Simulation summary

r2SCAN predicts that O-vacancy-assisted migration of O-site Cl in Y2O3 (Ia-3) (bixbyite, +3 charge state) has a three-dimensional migration energy of 1.80 eV and a peak energy of the highest guest-atom jump of 1.75 eV.

RPA+ on HSE06's orbitals predicts that Ge interstitial migration in ZnTe (zinc-blende, +2 charge state) (remark: this method missed its lab check) has a three-dimensional diffusion barrier of 1.32 eV.